r2SCAN gives CsInSb4 in No. 43 a formation enthalpy of -0.3 eV atom⁻¹.
r2SCAN predicts that NaHg5 in No. 71 has a formation enthalpy of -0.1 eV atom⁻¹.
HSE06 gives TiSe in No. 186 a formation enthalpy of -1.1 eV atom⁻¹. Experimentally, TiSe (phase not stated) has a formation enthalpy of -222 kJ/mol (298.15 K, provisional value, uncertainty 42 kJ/mol, phase homogeneity range uncertain, calorimetry).
r2SCAN gives BaLaY3Si3O13 in No. 147 a formation enthalpy of -3.5 eV atom⁻¹.
r2SCAN predicts that Ga3SiAs3 in No. 146 (spin-unpolarized) has a formation enthalpy of -0.3 eV atom⁻¹.
PBEsol gives Nb3Tc4Ga2 in No. 139 a formation enthalpy of -0.3 eV atom⁻¹.
r2SCAN+rVV10 predicts that NaDy2NbO6 in P21/c has a formation enthalpy of -3.4 eV atom⁻¹.
r2SCAN gives ordered Hf0.75Ti0.25 in No. 194 a formation enthalpy of 0.0 eV atom⁻¹.
r2SCAN+rVV10 predicts that La2MgNS2 in No. 164 has a formation enthalpy of -1.9 eV atom⁻¹.
r2SCAN predicts that ordered In0.25Ga0.75N in No. 186 has a formation enthalpy of -0.5 eV atom⁻¹.
r2SCAN gives Zr3Mn2Co6GeSb4 in R3m a formation enthalpy of -0.5 eV atom⁻¹.
r2SCAN predicts that Ca2Al3C4 in No. 12 has a formation enthalpy of -0.3 eV atom⁻¹.
r2SCAN+rVV10 predicts that CaSO4 in No. 92 has a formation enthalpy of -2.4 eV atom⁻¹. Experimentally, CaSO4 (Cmcm) has a formation enthalpy of -340.27 kcal/mol (298 K).
HSE06+D3 gives WSeS in No. 160 a formation enthalpy of -0.8 eV atom⁻¹.
r2SCAN+rVV10 gives Au3NbTe4 in No. 215 a formation enthalpy of -0.2 eV atom⁻¹.
r2SCAN predicts that ScVC2 in No. 187 has a formation enthalpy of -0.6 eV atom⁻¹.
r2SCAN+U predicts that Cu3Ga2AlO6 in P63/mcm has a formation enthalpy of -1.9 eV atom⁻¹.
r2SCAN predicts that ordered BaHf0.375Zr0.625O3 in No. 221 has a formation enthalpy of -3.6 eV atom⁻¹.
r2SCAN predicts that PbSnO2 in No. 99 has a formation enthalpy of -1.3 eV atom⁻¹.
r2SCAN gives HfGe in No. 62 a formation enthalpy of -0.7 eV atom⁻¹.
BEEF-vdW predicts that ScGa2 in Cmcm has a formation enthalpy of -0.5 eV atom⁻¹.
HSE06 predicts that MgTi2Ta2O10 in No. 136 has a formation enthalpy of -3.0 eV atom⁻¹.
r2SCAN+U+rVV10 predicts that V2O5 in C2/m has a formation enthalpy of -2.2 eV atom⁻¹. In experiments on V2O5 (Pmmn), the formation enthalpy is -373 kcal/mol (298 K).
r2SCAN predicts that Sr3Ir2O8 in No. 11 has a formation enthalpy of -1.9 eV atom⁻¹.